Calculated properties

InAl2SbAs2 (I-4m2) was studied in DFT-PBE, where its harmonic mean of the directional hole effective masses equals 0.114 m0, its Hill-averaged shear modulus G_H equals 31.00 GPa, its Young's modulus E in the Hill approximation equals 78.17 GPa, its C11 equals 102.0 GPa and its C12 equals 21.46 GPa.
3C-silicon carbide (#216) (under uniaxial strain of +0.8% in the [110] direction) was studied in rSCAN, where its harmonic mean of the directional hole effective masses equals 0.478 m0, its E_strained − E_unstrained equals 0.984 meV atom⁻¹ and its longitudinal stress in uniaxial tension (+) or compression (−) equals 3.879 GPa. When unstrained SiC (3C, F-43m) is measured, the hole mass is 0.45 m_e.
zinc blende aluminium phosphide (+3% biaxial strain in (001), no Poisson relaxation) was studied in LDA (VWN), where its harmonic mean of the directional hole effective masses equals 0.316 m0.
Within DFT-PBE, ordered Sc0.5Al0.5N (#123) (under uniaxial strain of +3.6% in the [110] direction) is found to have a harmonic mean of the directional hole effective masses of 0.304 m0, an E_strained − E_unstrained of 11.30 meV atom⁻¹ and a longitudinal stress in uniaxial tension (+) or compression (−) of 9.483 GPa.
Within DFT-PBE, Ga2AlN3 (#119) is found to have a harmonic mean of the directional hole effective masses of 0.470 m0.
MgZnO2 (P3m1) was studied in DFT-PBEsol (remark: doubtful), where its harmonic mean of the directional hole effective masses equals 0.743 m0.
Ga2AlP2Sb (#119) was studied in DFT-r2SCAN, where its harmonic mean of the directional hole effective masses equals 0.204 m0.
rock salt barium telluride (#225) was studied in DFT-r2SCAN, where its harmonic mean of the directional hole effective masses equals 0.431 m0.
Within DFT-r2SCAN, rock salt calcium selenide (pressure: 3 GPa) is found to have a harmonic mean of the directional hole effective masses of 0.414 m0.
boron nitride (#216) was studied in GLLB-SC, where its harmonic mean of the directional hole effective masses equals 0.387 m0.
CdPbS2 (#115) (at the lattice parameters of CdHgS2) was studied in DFT-PBEsol, where its harmonic mean of the directional hole effective masses equals 0.625 m0.
Within DFT (LDA), K2SrC2O6 (R-3m) is found to have a harmonic mean of the directional hole effective masses of 2.476 m0.
Within DFT-PBE, zinc blende ZnS (+1.6% isotropic strain within the (001) plane) is found to have a harmonic mean of the directional hole effective masses of 0.369 m0. Measurements on unstrained ZnS (zincblende, F-43m) find a hole mass of 0.59 m_e (300 K).
Within DFT-PBEsol, ScInN2 (P4/mmm) is found to have a harmonic mean of the directional hole effective masses of 0.506 m0, a Hill-averaged shear modulus G_H of 121.1 GPa, a Young's modulus E in the Hill approximation of 301.0 GPa, a C11 of 383.8 GPa and a C12 of 82.51 GPa.
cubic antiperovskite Ca3NSb was studied in DFT-r2SCAN, where its harmonic mean of the directional hole effective masses equals 0.210 m0.
rock salt lithium chloride was studied in DFT-PBE, where its harmonic mean of the directional hole effective masses equals 1.187 m0.
ordered In0.75Ga0.25N (#166) was studied in DFT-r2SCAN (remark: doubtful), where its harmonic mean of the directional hole effective masses equals 0.612 m0.
CaMg2Sb2 (#164) (pressure: 3 GPa) was studied in PBEsol+D3, where its harmonic mean of the directional hole effective masses equals 0.213 m0.
Within DFT-PBEsol, ordered KI0.25Cl0.75 (#221) is found to have a harmonic mean of the directional hole effective masses of 1.232 m0, a Hill-averaged shear modulus G_H of 8.43 GPa, a Young's modulus E in the Hill approximation of 21.49 GPa, a maximum phonon frequency at Γ (simulation cell) of 177.4 cm^-1, a mixing energy relative to KCl and KI in the Fm-3m structure of 44.85 meV atom⁻¹ and a Poisson's ratio ν_H in the Hill approximation of 0.274.
GaBPSb (#156) (+3% isotropic strain within the (0001) plane) was studied in DFT-PBEsol, where its harmonic mean of the directional hole effective masses equals 0.210 m0, its E_strained − E_unstrained equals 23.25 meV atom⁻¹ and its average of the two in-plane principal stresses (tension taken as positive) equals 6.173 GPa.
Within DFT-PBEsol, InScAl2N4 (#82) (remark: doubtful) is found to have a harmonic mean of the directional hole effective masses of 1.546 m0.
Within DFT-PBEsol, ordered Ba0.5Sr0.5Cl2 (#123) is found to have a harmonic mean of the directional hole effective masses of 1.079 m0, a Hill-averaged shear modulus G_H of 13.70 GPa, a Young's modulus E in the Hill approximation of 36.45 GPa, a maximum phonon frequency at Γ (simulation cell) of 202.7 cm^-1, a mixing energy relative to SrCl2 and BaCl2 in the Fm-3m structure of 6.791 meV atom⁻¹ and a Poisson's ratio ν_H in the Hill approximation of 0.330.
Within AM05, ordered Ge0.25Si0.75 (#156) (+1.6% biaxial strain in (0001), no Poisson relaxation) is found to have a harmonic mean of the directional hole effective masses of 0.185 m0, an E_strained − E_unstrained of 7.145 meV atom⁻¹ and an average of the two in-plane principal stresses (tension taken as positive) of 3.341 GPa.
zinc-blende GaP (F-43m) (+2.4% biaxial strain in the (001) plane) was studied in SCAN, where its harmonic mean of the directional hole effective masses equals 0.202 m0, its E_strained − E_unstrained equals 13.01 meV atom⁻¹ and its average of the two in-plane principal stresses (tension taken as positive) equals 3.576 GPa. As measured, unstrained GaP (F-43m) has a hole mass of 0.5 m_e (298 K).
Within DFT (LDA), KAs4O6Br (#191) (remark: doubtful) is found to have a harmonic mean of the directional hole effective masses of 0.994 m0.
Within DFT-PBE, TiSi3C4 (#115) (+2% isotropic strain within the (001) plane) (remark: doubtful) is found to have a harmonic mean of the directional hole effective masses of 0.687 m0.
CuAu-ordered Ga0.5Al0.5N (+1.6% isotropic strain within the (001) plane) was studied in LAK, where its harmonic mean of the directional hole effective masses equals 0.583 m0, its E_strained − E_unstrained equals 4.044 meV atom⁻¹ and its average of the two in-plane principal stresses (tension taken as positive) equals 4.505 GPa.
hexagonal lithium phosphide (+0.5% isotropic strain within the (11-20) plane) was studied in DFT-r2SCAN, where its harmonic mean of the directional hole effective masses equals 0.667 m0.
cristobalite-type BAsO4 (I-4) was studied in DFT-PBE (remark: doubtful), where its harmonic mean of the directional hole effective masses equals 3.982 m0.
zinc(II) selenide (+1.5% biaxial strain in (001), no Poisson relaxation) was studied in DFT-PBEsol, where its harmonic mean of the directional hole effective masses equals 0.205 m0, its E_strained − E_unstrained equals 3.939 meV atom⁻¹ and its average of the two in-plane principal stresses (tension taken as positive) equals 1.994 GPa. Experimentally, unstrained ZnSe (F-43m) has a hole mass of 0.6 m_e (density-of-states).
rock-salt CaO (Fm-3m) (+0.8% uniaxial strain along [111]) was studied in DFT-PBEsol, where its harmonic mean of the directional hole effective masses equals 0.817 m0, its E_strained − E_unstrained equals 0.449 meV atom⁻¹ and its longitudinal stress in uniaxial tension (+) or compression (−) equals 1.523 GPa.
Within DFT-PBEsol, ScGaAl2N4 (#99) is found to have a harmonic mean of the directional hole effective masses of 0.305 m0, a Hill-averaged shear modulus G_H of 173.5 GPa, a Young's modulus E in the Hill approximation of 416.2 GPa, a C11 of 490.9 GPa and a C12 of 45.31 GPa.